First-principles data

pyrite-type PtO2, (2 1 0)-oriented surface; r2SCAN meta-GGA; work function: 6.45 eV